{"compound": "Sn4ZrS10", "space_group": "C2/m, monoclinic", "method": "rev-vdW-DF2", "remark": "doubtful: it includes the strain energy of another functional's geometry", "formation energy [eV per atom]": -0.72}
{"compound": "Au2PdLa3Mg3", "space_group": "P-62m, hexagonal", "method": "MACE-MPA-0 (machine-learned potential)", "volume [Å³ per atom]": 25.3}
{"compound": "Mn2VTiS8", "space_group": "P-1, triclinic", "method": "r2SCAN+rVV10", "mean distance from V to its 6 nearest neighbours [Å]": 2.368}
{"compound": "Sn2BaTe3", "space_group": "P-3m1, trigonal", "method": "PET-OMat-S (machine-learned potential)", "formation energy [eV per atom]": -0.75}
{"compound": "CdCsCl2Br", "space_group": "P4/mmm, tetragonal", "method": "HSE06", "calculated widest gap near the Fermi level [eV]": 2.535, "calculated gap between filled and empty levels [eV]": 2.535}
{"compound": "BiCaTeSeBr", "space_group": "C2/m, monoclinic", "method": "r²SCAN", "volume [Å³ per atom]": 34.1}
{"compound": "AlB2-type ScB2", "space_group": "P6/mmm", "system": "Sn substituting for Sc, 1 in 8", "method": "SCAN+rVV10", "remark": "doubtful: it includes the strain energy of another functional's geometry", "substitution energy [eV]": 4.69}
{"compound": "SrMg2Ag2Sn2", "space_group": "R-3m", "system": "neutral Mg-on-Sr antisite, 28-atom cell", "method": "optB88-vdW", "density of states within about 0.4 eV of the Fermi level [states/eV per atom]": 0.263}